Simulation summary

zinc-blende GaAs (F-43m), As–Se defect pair (As<sub>Ga</sub>–Se<sub>As</sub>), net charge +1 e by DFT (r2SCAN) => Bader charge of one As atom 1.5 Å from the defect center 0.18 e, mean QTAIM charge q(Ga) of 3 atoms 3.1 Å from the centre of the defect 0.73 e, mean QTAIM charge q(As) of 3 atoms 3.4 Å from the centre of the defect -0.50 e, mean QTAIM charge q(Ga) of 5 atoms 4.3 Å from the centre of the defect 0.67 e, mean QTAIM charge q(As) of 3 atoms 4.9 Å from the centre of the defect -0.65 e